a-InGaO (In:Ga = 1:1), O atom (bonded to 1 In and 2 Ga; 2.87 Å from the defect) at an O vacancy holding one H (charge -1; as H on metal; the missing O was bonded to 3 In and 1 Ga; nearest metals In at 2.0 Å, Ga at 2.1 Å, In at 2.2 Å, In at 2.4 Å and Ga at 3.2 Å) / DFT (r2SCAN) (remark: not checked against measurements; a learned potential made the glass; it may ionize in a larger cell; metals trap two of the electrons, and in HSE06 such forms are almost never as stable as charge +1; without the cell's charged background, about 0.2 eV higher per unit of positive charge; with the core hole its sign may differ) / O 1s binding energy shift in the initial-state approximation, relative to the O mean in the pristine film: 0.39 eV / O 1s binding energy shift in the initial-state approximation, relative to the same atom without the defect: 0.03 eV
amorphous In-Ga-Zn-O (In:Ga:Zn = 5:1:3), O atom (bonded to 3 In and 1 Zn; 3.62 Å from the defect) at interstitial H (charge +1; as a hydroxyl; nearest metals Zn at 2.4 Å, In at 2.7 Å, In at 2.9 Å, In at 2.9 Å and In at 2.9 Å) / DFT (r2SCAN) (remark: not checked against measurements; a learned potential made the glass; includes a lasting rearrangement of the glass; without the cell's charged background, about 0.2 eV higher per unit of positive charge; with the core hole its sign may differ) / O 1s binding energy shift in the initial-state approximation, relative to the O mean in the pristine film: 0.02 eV / O 1s binding energy shift in the initial-state approximation, relative to the same atom without the defect: -0.09 eV
amorphous InGaZnO4 (cooled at 3 K/ps), O atom (neighbours Ga at 1.88 Å (which has 4 O), Ga at 1.89 Å (3 O), Ga at 1.92 Å (4 O); 3.01 Å from the defect) at an O vacancy (charge 0; the missing O was bonded to 1 In and 2 Ga; nearest metals Ga at 1.7 Å, In at 1.9 Å, Ga at 2.4 Å, In at 3.3 Å and Ga at 3.4 Å) / DFT (r2SCAN) (remark: not checked against measurements; a learned potential made the glass; with the core hole its sign may differ) / O 1s binding energy shift in the initial-state approximation, relative to the O mean in the pristine film: 0.04 eV / O 1s binding energy shift in the initial-state approximation, relative to the same atom without the defect: -0.47 eV
amorphous In-Ga-Zn-O (In:Ga:Zn = 4:2:3), O atom (bonded to 1 In and 3 Zn; 3.07 Å from the defect) at an O vacancy holding one H (charge -1; as H on metal; the missing O was bonded to 3 In and 1 Zn; nearest metals In at 2.2 Å, In at 2.2 Å, Zn at 2.3 Å, In at 2.3 Å and Ga at 3.2 Å) / DFT (r2SCAN) (remark: not checked against measurements; a learned potential made the glass; it may ionize in a larger cell; metals trap two of the electrons, and in HSE06 such forms are almost never as stable as charge +1; without the cell's charged background, about 0.2 eV higher per unit of positive charge; with the core hole its sign may differ) / O 1s binding energy shift in the initial-state approximation, relative to the O mean in the pristine film: -0.19 eV / O 1s binding energy shift in the initial-state approximation, relative to the same atom without the defect: 0.35 eV